Computed values

Al2O3/GaN(0001), Ga atom (bonded to 3 N at 1.95 to 1.97 Å and 1 O at 1.96 Å; 5.3 Å from the defect's centre; 0.8 Å into the GaN from the interface at the Ga face (0001) of GaN) at a Ga vacancy (charge 0; spin moment 3 μB; 6.1 Å into the GaN from the interface at the Ga face (0001) of GaN) in a stack; r2SCAN ΔSCF on HSE06 geometries (remark: atoms' shifts narrowly missed their lab check; one small model of the interface; the glass has partly ordered; the mean of any spin-split line); Ga 2p CLS vs. the same atom with the defect absent -0.07 eV
amorphous oxide of In and Ga in the atomic ratio 1:2, Ga atom (with a share of the trapped electrons; neighbours O at 1.85, 1.88 and 1.88 Å; nearest metal In at 2.54 Å; 2.83 Å from the defect) at an O vacancy holding one H (charge -1; as H on metal; the missing O was bonded to 3 In and 1 Ga; nearest metals Ga at 1.8 Å, In at 2.2 Å, In at 2.4 Å, In at 2.7 Å and Ga at 2.8 Å); r2SCAN ΔSCF (remark: not checked against measurements; a learned potential made the glass; metals trap two of the electrons, and in HSE06 such forms are almost never as stable as charge +1; includes a lasting rearrangement of the glass; without the cell's charged background, about 0.2 eV higher per unit of positive charge); Ga 2p core-level binding energy shift relative to the Ga average in the defect-free film -0.67 eV
amorphous oxide of In and Ga in the atomic ratio 1:5, Ga atom (neighbours O at 1.88, 1.92, 1.93 and 1.94 Å; H at 1.69 Å; nearest metal Ga at 2.80 Å; 1.69 Å from the defect) at an O vacancy holding one H (charge +1; as H on metal; the missing O was bonded to 4 Ga; nearest metals Ga at 1.9 Å, Ga at 2.1 Å, Ga at 2.5 Å, Ga at 2.7 Å and Ga at 3.0 Å); HSE06 ΔSCF on r2SCAN geometries (remark: not checked against measurements; a learned potential made the glass; the structure isn't a minimum in HSE06; includes a lasting rearrangement of the glass; without the cell's charged background, about 0.2 eV higher per unit of positive charge); Ga 2p core-level binding energy shift relative to the Ga average in the defect-free film -0.11 eV
amorphous In-Ga-Zn oxide (In:Ga:Zn = 2:3:1), Ga atom (with a share of the trapped electrons; neighbours O at 1.86, 1.92, 2.01 and 2.35 Å; nearest metal In at 2.76 Å; 3.54 Å from the defect) at an O vacancy holding one H (charge -1; as H on metal; the missing O was bonded to 2 In, 1 Ga and 1 Zn; nearest metals In at 2.1 Å, Zn at 2.1 Å, Ga at 2.3 Å, In at 2.9 Å and Ga at 3.4 Å); LAK ΔSCF on r2SCAN geometries (remark: not checked against measurements; a learned potential made the glass; it may ionize in a larger cell; metals trap two of the electrons, and in HSE06 such forms are almost never as stable as charge +1; without the cell's charged background, about 0.2 eV higher per unit of positive charge); Ga 2p core-level binding energy shift relative to the Ga average in the defect-free film -0.50 eV
HfZrO4 in Pc, gallium–gallium complex (Ga(Hf)–Ga(Hf)), polar orthorhombic phase, Hf and Zr in alternate (001) planes, charge -2, atom: Ga with 6 O at 1.94 to 2.28 Å, part of the defect; r2SCAN ΔSCF (remark: such values missed their lab check, which had only other elements); Ga 2p core-level binding energy shift relative to substitutional Ga on the Hf site in charge state -1 -0.19 eV; initial-state contribution to the Ga 2p core-level shift relative to substitutional Ga on the Hf site in charge state -1 -0.19 eV; Ga 2p XPS shift due to final-state effects (referenced to gallium substituting for hafnium in the -1 charge state) 0.00 eV
amorphous oxide of Ga and Zn in the atomic ratio 1:1, Ga atom (neighbours O at 1.80, 1.91, 1.98, 2.03 and 2.09 Å; nearest metal Ga at 2.99 Å; 2.48 Å from the defect) at interstitial H (charge +1; as a hydroxyl; nearest metals Zn at 2.5 Å, Ga at 2.5 Å, Zn at 2.5 Å, Zn at 2.6 Å and Ga at 2.8 Å); r2SCAN ΔSCF (remark: not checked against measurements; a learned potential made the glass; includes a lasting rearrangement of the glass; without the cell's charged background, about 0.2 eV higher per unit of positive charge); Ga 2p core-level binding energy shift relative to the Ga average in the defect-free film 0.36 eV
amorphous In-Ga-Zn oxide (In:Ga:Zn = 1:4:1), Ga atom (with a share of the trapped electrons; neighbours O at 1.89, 1.89 and 1.99 Å; nearest metal Ga at 2.43 Å; 1.57 Å from the defect) at an O vacancy (charge 0; the missing O was bonded to 3 Ga; nearest metals Ga at 1.5 Å, Ga at 1.6 Å, Ga at 2.6 Å, Ga at 3.5 Å and Zn at 3.5 Å); HSE06 ΔSCF on r2SCAN geometries (remark: not checked against measurements; a learned potential made the glass); Ga 2p core-level binding energy shift relative to the Ga average in the defect-free film -0.16 eV
amorphous oxide of Ga and Zn in the atomic ratio 1:2, Ga atom (with a share of the trapped electrons; neighbours O at 1.89, 1.90 and 1.95 Å; nearest metal Zn at 2.34 Å; 1.94 Å from the defect) at an O vacancy (charge 0; the missing O was bonded to 2 Ga and 1 Zn; nearest metals Zn at 1.5 Å, Ga at 1.9 Å, Ga at 2.4 Å, Ga at 2.9 Å and Zn at 3.2 Å); r2SCAN ΔSCF (remark: not checked against measurements; a learned potential made the glass; includes a lasting rearrangement of the glass); Ga 2p core-level binding energy shift relative to the Ga average in the defect-free film -0.97 eV
alpha-Al2O3 in R-3c, Cl on O's site next to Ga on Al's site, charge +1, atom: Ga with 5 O at 1.82 to 2.16 Å and 1 Cl at 2.30 Å, part of the defect; HSE06 ΔSCF on r2SCAN geometries (remark: such values missed their lab check, which had only other elements); Ga 2p core-level binding energy shift relative to substitutional Ga on the Al site in charge state 0 0.74 eV
wurtzite GaN in P63mc, Li on Ga's site next to O on N's site, charge -1, atom: Ga with 3 N at 1.92 to 1.93 Å and 1 O at 1.95 Å, 2.0 Å from the defect; HSE06 ΔSCF on r2SCAN geometries (remark: such values missed their lab check, which had only other elements); Ga 2p core-electron binding energy shift (ΔCEBE) relative to the pristine lattice 0.08 eV
amorphous phase of In-Ga-Zn-O with 1:2:1 cation stoichiometry, Ga atom (with a share of the trapped electrons; neighbours O at 1.89, 1.93 and 1.98 Å; nearest metal In at 2.60 Å; 2.78 Å from the defect) at interstitial H (charge -1; as a hydroxyl; nearest metals Zn at 2.3 Å, Zn at 2.4 Å, Zn at 2.6 Å, Ga at 2.8 Å and Ga at 3.5 Å); r2SCAN ΔSCF (remark: not checked against measurements; a learned potential made the glass; metals trap two of the electrons, and in HSE06 such forms are almost never as stable as charge +1; includes a lasting rearrangement of the glass; without the cell's charged background, about 0.2 eV higher per unit of positive charge); Ga 2p core-level binding energy shift relative to the Ga average in the defect-free film -0.08 eV
amorphous phase of In-Ga-Zn-O with 3:2:1 cation stoichiometry, Ga atom (neighbours O at 1.85, 1.91, 1.99, 2.00 and 2.02 Å; nearest metal In at 3.04 Å; 2.62 Å from the defect) at interstitial H (charge +1; as a hydroxyl; nearest metals In at 2.6 Å, In at 2.6 Å, Ga at 2.6 Å, Ga at 2.7 Å and In at 3.0 Å); LAK ΔSCF on r2SCAN geometries (remark: not checked against measurements; a learned potential made the glass; without the cell's charged background, about 0.2 eV higher per unit of positive charge); Ga 2p core-level binding energy shift relative to the Ga average in the defect-free film 0.06 eV